Simulation summary

crystal	symmetry	system	theory	remark	result
La2GdHfO5N	Cmc21	(010) surface	r2SCAN	-	specific surface energy 1.14 J m⁻²
NiPt6Zn2	I4/mmm	-	r2SCAN	the magnetic order is undecided	magnetic moment per atom 0.20 μ_B/atom